Calculated properties

Calculations on SiH3(NMe2) adsorbed on Ge(100)-(2×1), with one Cl on each dimer atom (molecular adsorbate, areal density 0.78 nm⁻²) with r2SCAN+rVV10 (remark: at best metastable, as a reacted form is lower in r2SCAN+rVV10) yield a closest nonbonded contact between adsorbate N and surface Cl of 2.95 angstrom.